Q: What does ωB97M-V/C-PCM//B3LYP-D4 with no outer waters give for the reaction of [SbF₂(OH)(H₂O)₂] with HF in water to give [SbF₃(H₂O)₂] and H₂O (remark: not checked against measurements, and ωB97M-V/SMD's mean absolute error on binding constants is 8.1 log units)?
A: The logarithmic equilibrium constant log K at 25 °C is 5.4.

Task: estimate the r²SCAN-D4/SMD//B3LYP-D4 with no outer waters result for the reaction of [MoO₂(OH)₂(H₂O)] with C₄H₆O₅ in water to give [MoO₂(C₄H₄O₅)(H₂O)₂] and H₂O (ligand, in any protonation state: L-malate) (remark: not checked against measurements, and ωB97M-V/SMD's mean absolute error on binding constants is 8.1 log units).
Answer: logarithmic equilibrium constant log K at 25 °C 2.2